Computed values

Formula  Case  Theory  Remark  Harmonic wavenumber (intensity-weighted mean) [cm-1]  Harmonic wavenumber with D in place of H [cm-1]
α-cristobalite SiO2(101) with 4.9 single silanols per nm²  band of the Hf-O stretch of OH bonded to Hf (mixed with the bend of OH bonded to Hf; the 3rd highest in wavenumber of 3 such; 2 modes per cell) at the reacting site before the step Hf-O-H* + SiCl4 → Hf-O-SiCl3* + HCl (earlier: HfCl4 binds at O-H and loses Cl as HCl, then H2O replaces the grafted group's Cl with OH, releasing HCl (three times)), 1.6 nm² cell  r2SCAN+rVV10  such values missed their lab check in r2SCAN+rVV10  546  496